According to r2SCAN+rVV10, triclinic F4 N2 Ni1 O2 in P-1 has a heat of formation of -1.05 eV/atom.
At the DFT (r2SCAN) level, BiOsO4 in Cmcm shows a heat of formation of -1.23 eV/atom.
At the DFT (r2SCAN) level, orthorhombic O5 P1 V1 in Pmmn shows a heat of formation of -2.25 eV/atom. In the lab, O5 P1 V1 (phase not stated) shows a formation enthalpy of -1658.5 kJ/mol (298 K).
At the DFT (r2SCAN) level, Li3WO4(OH) in P-1 shows a heat of formation of -2.19 eV/atom.
According to DFT (r2SCAN), monoclinic strontium tantalum oxide SrTa3O4 in P2_1/m has a heat of formation of -2.48 eV/atom.
At the r2SCAN+rVV10 level, Cr2Sn2S5 in Pnma shows a heat of formation of -0.78 eV/atom.
According to DFT (r2SCAN), triclinic rhodium vanadium oxide RhVO4 in P-1 has a heat of formation of -1.82 eV/atom.
According to DFT (r2SCAN), hexagonal Al3 Be6 Ca1 Mg2 N9 in P6_3 has a heat of formation of -1.26 eV/atom.